Simulation summary

When ScHf2Al2 (space group P4/mbm) is calculated with DFT-r2SCAN, the orbital-resolved DOS at EF for Sc 3d (eV⁻¹ per Sc atom) is 1.32, the orbital-resolved DOS at EF for Hf 5d (eV⁻¹ per Hf atom) is 1.17 and the orbital-resolved DOS at EF for Al 3p (eV⁻¹ per Al atom) is 0.18.

We ran DFT-r2SCAN on Mg4Zn3Ga4 (space group P2/m) and found that its orbital-resolved DOS at EF for Zn 3d (eV⁻¹ per Zn atom) is 0.009, its orbital-resolved DOS at EF for Ga 4s (eV⁻¹ per Ga atom) is 0.084 and its orbital-resolved DOS at EF for Ga 4p (eV⁻¹ per Ga atom) is 0.32.

We ran DFT-r2SCAN on Pd2Pt6Ga (space group P42/mnm) and found that its orbital-resolved DOS at EF for Pd 4d (eV⁻¹ per Pd atom) is 0.96, its orbital-resolved DOS at EF for Pt 5d (eV⁻¹ per Pt atom) is 1.01, its orbital-resolved DOS at EF for Ga 4s (eV⁻¹ per Ga atom) is 0.098 and its orbital-resolved DOS at EF for Ga 4p (eV⁻¹ per Ga atom) is 0.14.

We ran r2SCAN+rVV10 on Sb4Te3 (space group R-3m) and found that its orbital-resolved DOS at EF for Sb 5s (eV⁻¹ per Sb atom) is 0.004, its orbital-resolved DOS at EF for Sb 5p (eV⁻¹ per Sb atom) is 0.046, its orbital-resolved DOS at EF for Te 5s (eV⁻¹ per Te atom) is 0.005 and its orbital-resolved DOS at EF for Te 5p (eV⁻¹ per Te atom) is 0.018.